Computed values

According to LAK on r2SCAN geometries, an O atom (bonded to 2 In and 1 Ga; 3.15 Å from the defect) at an O vacancy (charge 0; the missing O was bonded to 3 In and 1 Ga; nearest metals In at 1.9 Å, In at 2.1 Å, In at 2.4 Å, Ga at 2.4 Å and Ga at 3.7 Å) in In-Ga-Zn oxide (amorphous, 3:2:1 metal atomic ratio) (remark: such values missed their lab check; a learned potential made the glass; it may ionize in a larger cell) has a ¹⁷O quadrupole coupling constant (C_Q) of 4.57 MHz.

According to RPBE//rev-vdW-DF2, the reaction Co(acac)2* → Co(CH3C(O)CHC(CH2)O)(acac)* + H* on Si-terminated CoSi2(111) precovered with 2.7 acac per nm² (1.49 nm² cell, acac: acetylacetonate) (remark: an adsorbed state may be short-lived; the barrier may be far too high, as the path may not begin at the reactant's lowest pose; the surface itself rearranges; the layer rearranges into a higher form than its reference, and a lower one may exist; the search may have missed a lower arrangement of the layer; the reactant is unbound in this method, so this means little) has an E_a from the adsorbed reactant of 2.63 eV.

At the DD-r2SCAN level, Vac_C–Al_Si in 4H-SiC (Si on h and C on k, m = 0 μB at charge -1, m = 1 μB at charge -2, q = -1 in a metastable configuration) (remark: the spin is unsure; a lower electronic state was found; such barriers missed their lab check, and real ones can be far lower) shows a classical electron capture barrier at charge -1 from the configuration coordinate diagram of 0.02 eV and an activation barrier for capture of an electron at charge -1, Marcus model of 0.01 eV.

At the B2GP-PLYP-D3(BJ)//ωB97X-D3(BJ) level, gaseous YCp2Br (name: bromobis(cyclopentadienyl)yttrium) (remark: not checked against measurements) shows a vertical IE of 8.26 eV, an adiabatic ionization energy of 8.16 eV, a vertical electron affinity of 0.39 eV, an EA_adiab of 0.55 eV and a vertical electron detachment energy of the anion of 0.56 eV.